Calculated properties

Crystal	Space group	Case	Theory	Result
orthorhombic ferrous disulfide	-	neutral missing S atom, 24-atom simulation cell	HSE06	theoretical largest energy gap near the Fermi level 1.359 eV; theoretical electronic gap between occupied and empty levels 1.359 eV
tetragonal Pb$_2$AcNaS$_4$	No. 139	(100) facet, slab thickness = 14.8 Å	PBEsol	ionization potential 4.3 eV
trigonal W$_6$V$_2$CN$_7$	No. 156	S dopant on a N site (site 3 of 7), dopant: S, 4.76%	PBEsol+DMFT	largest lasting magnetic moment of any d shell in the paramagnetic regime 0.180 μ_B; max. instantaneous d moment 1.726 μ_B
monoclinic Sc$_2$Sr$_2$O$_5$	No. 12	(110) facet, slab thickness = 7.7 Å	PBEsol	CBM depth below vacuum 1.0 eV